DFT results

Ni4AlGe3 in Im-3m by HSE -> mean atomic volume 12.2 Å3/atom
Ga2IrSc in Cmcm, No. 63 by DFT-LDA -> ΔEf -0.76 eV/atom
As3BiCd2Ge2 in C2, No. 5 by PET-MAD-S 1.6 (machine-learned potential) -> ΔEf -0.05 eV/atom
Cl6NaRe in R-3, No. 148 by GGA-PBEsol -> lowest optical phonon frequency at Γ (imaginary shown as negative) 53.10 cm⁻¹
Pd3Zn in Pm-3m, No. 221 by HSE -> N(E) within ~0.2 eV of EF 0.753 states/eV per atom, average electron speed at the Fermi level 4.457 10⁵ m/s
LaPRh in I41md, No. 109 by r²SCAN -> length of lattice vector a 4.144 angstrom, unit-cell parameter c 14.36 angstrom, crystallographic density Dx 7.346 g/cm^3, mean NN distance 2.633 angstrom [experimental value: a = 4.185 Å]
Mo2V in I4/mmm, No. 139 by r²SCAN -> mean atomic volume 14.8 Å3/atom
Hf3N4Nb in I4/mmm, No. 139 by OFR2 -> N(E) within ~0.2 eV of EF 0.380 states/eV per atom
Pb9Te2Se in C2/m by HSE -> ΔEf -0.06 eV/atom
AlN3Sc2 in Immm, No. 71 by evGW@r2SCAN -> calculated bandgap 1.93 eV
ScSnTe in P4/nmm, No. 129, under 4 GPa by DFT-LDA -> N(E) within ~0.2 eV of EF 0.473 states/eV per atom
Mg4Se5Zn in R3m, No. 160, -1.5% uniaxial strain parallel to [1-100] by GGA-PBEsol -> mean atomic volume 25.2 Å3/atom